DFT results

Crystal  Space group  Case  Method  Remark  Result
TiNbGe4  F222  -  DFT (LDA)  -  mean density of states in a window of roughly ±0.2 eV centred on EF 0.347 states/eV per atom
BaSrZr2O6  R3m  +0.75% biaxial strain in the (0001) plane  DFT-PBEsol  -  cell volume per atom 14.5 Å3/atom
GaAs  P63mc  on the lattice of GaP  DFT-PBEsol  -  average nearest-neighbor distance 2.353 Å; average nearest-neighbor distance at the 4-coordinate As site 2.354 Å
C (carbon)  -  sheet, -1% uniaxial strain in its plane, at right angles to a shortest lattice vector  DFT-PBEsol  doubtful: the k-mesh, or the interpolation on it, may be too coarse; without LO-TO splitting  highest-frequency Γ mode without LO–TO splitting 1610 cm-1
TaMo5  Cmmm  -1% biaxial strain in the (001) plane  EAM (force field)  -  strain energy per atom 4.441 meV atom⁻¹; average in-plane stress (tensile positive) -4.479 GPa
LaMn4Zn8  I4/mmm  on the lattice of LaMn4Al8  DFT-PBE  -  mean density of states in a window of roughly ±0.4 eV centred on EF 0.864 states/eV per atom; spin polarisation near the Fermi level -38.19 %; max. atomic spin moment ms 2.789 μ_B
AgCuAu2Sn2  Immm  -1.5% uniaxial strain along [001]  PET-OMat-S (machine-learned potential)  -  strain energy per atom 1.019 meV atom⁻¹; stress along the uniaxial loading direction (positive for tension) -1.116 GPa
Zn2PI  P3m1  -  r2SCAN+D3(BJ)  -  cell volume per atom 25.4 Å3/atom
HfWN2  P-6m2  -  SCAN  -  mean density of states in a window of roughly ±0.2 eV centred on EF 0.190 states/eV per atom; mean Fermi velocity ⟨vF⟩ 2.897 10⁵ m/s
MgZnO2  Cm  +4.5% uniaxial strain along [001], other dimensions held  DFT-PBE  -  average nearest-neighbor distance 2.018 Å; minimum first-shell distance around Zn 2.026 Å; maximum distance from Zn to its first-shell neighbors 2.057 Å
Na2ReMoO6  R-3  -  DFT-PBE  -  mean density of states in a window of roughly ±0.2 eV centred on EF 0.275 states/eV per atom
In2GaAlO6  Cm  +2% biaxial strain in the (001) plane  WC  -  calculated energy gap 1.37 eV
InAlSb2  P3m1  +2% uniaxial strain along [11-20], other dimensions held  DFT-r2SCAN  without LO-TO splitting  highest-frequency Γ mode without LO–TO splitting 304 cm-1
LaYAl2O6  R32  +3.6% uniaxial strain along [11-20]  DFT-r2SCAN  -  cell volume per atom 10.8 Å3/atom
vacancy-ordered double perovskite Cs2SnCl6  Fm-3m  -1.2% biaxial strain in the (001) plane  GLLB-SC  doubtful  directionally averaged hole effective mass (harmonic mean) 2.096 m₀
YGa3  Pm-3m  -  DFT-PBEsol  without LO-TO splitting  highest-frequency Γ mode without LO–TO splitting 212 cm-1